Q: What does transition-state theory on ωB97M-V//r²SCAN+rVV10 give for the reaction SiCl2(g) + Cl* → SiCl3* (insertion in a surface bond) at a surface Si atom on Cl-covered Si(001)-2×1, strained by +3.0% in its plane (2.51 nm² cell) (remark: not checked against measurements)?
A: The log10 of the rate in s⁻¹ per unoccupied site for gas-phase reactant at 1 Torr crossing the barrier at 400 °C is -0.6, the log10 of the rate in s⁻¹ per unoccupied site for gas-phase reactant at 1 Torr crossing the barrier at 600 °C is -0.1, the log10 of the rate in s⁻¹ per unoccupied site for gas-phase reactant at 1 Torr crossing the barrier at 800 °C is 0.2, the log10 of the rate in s⁻¹ per unoccupied site for gas-phase reactant at 1 Torr crossing the barrier at 1000 °C is 0.5, the log10 k_ads→TS (k in s⁻¹) at 400 °C is 8.1 and the log10 k_ads→TS (k in s⁻¹) at 600 °C is 8.9.

Task: estimate the r²SCAN-D4/SMD//B3LYP-D4 result for the aqueous Si-Si cleavage reaction between HF and the SiH2(OH)-SiF3 cluster model of silicon (3 further explicit waters, etchant at 1 mol/L, associative path) (remark: this method missed its lab check; the change with temperature is unreliable).
Answer: log10(k_Eyring/s⁻¹) per bond at 80 °C with 1 mol/L etchant 4.7

Q: What does r²SCAN+rVV10 give for a Cl atom (in Cl2Si; bonded to Si) of reacted Si2Cl6 (split into Cl2Si (on Ir), Cl3Si (on Ir) and Cl (on Ir)) on bare Ir(111) (coverage 0.98 per nm²) (remark: other products may be lower)?
A: The Cl-Si bond distance is 2.04 Å and the height along the surface normal, measured from the adsorbate-free slab's topmost heavy atom is 3.6 Å.

Q: What does ωB97M-V//ωB97X-D3(BJ) give for gaseous SnCl2(NH2)2 (name: diamidodichlorotin) (remark: not checked against measurements)?
A: The IE_v is 10.37 eV, the adiabatic ionization energy is 9.30 eV, the E(neutral) − E(anion) with both at the neutral equilibrium geometry is 0.04 eV, the AEA is 1.57 eV and the anion vertical detachment energy is 3.07 eV.